Simulation summary

| crystal | system | theory | remark | result |
|---|---|---|---|---|
| underdense amorphous InGaZnO4 of density 5.24 g/cm³ | O atom (bonded to 2 In and 2 Zn at 1.92 to 2.42 Å), quenched sample no. 1, free of defects | HSE06 on r²SCAN geometries | such values missed their lab check; a learned potential made the glass | ¹⁷O quadrupole coupling constant (C_Q) -3.40 MHz |
| amorphous SiO2 with 4.1 OH per 100 Å² of surface | trimethylaluminium adsorbed on a full inhibitor layer of bis(dimethylamino)dimethylsilane (bound by SiMe2(NMe2)2 + H* → SiC4H12N* + C2H7N; 2.1 per nm²), less one molecule per cell,, simulation cell cross-section 1.45 nm² | ωB97M-V//r²SCAN+rVV10 | not checked against measurements; one patch of a glass that a learned potential made; the reference layer relaxed to a lower form; the slab has a lower form | molecular ΔE_ads (negative for binding) -1.17 eV |
| the reaction Co(CO)3(NO)* → Co(CO)3* + NO* on Co(0001) | - | r²SCAN+rVV10//rev-vdW-DF2 | this method puts whole depositions too far uphill; a ligand is bound by another atom than usual | surface reaction energy ΔE, each adsorbate in its own cell -0.31 eV |
| adsorbed Ta(CH3)3Cl2 on Si-terminated TaSi2(10-12) | - | detailed balance with unit sticking on r²SCAN+rVV10//rev-vdW-DF2 | the same calculation in rev-vdW-DF2 missed its lab check on binding energies | log10 of the thermal desorption rate constant k_des in s⁻¹ at 200 °C 9.0; log10 of the thermal desorption rate constant k_des in s⁻¹ at 300 °C 11.2; log10 of the thermal desorption rate constant k_des in s⁻¹ at 400 °C 12.7 |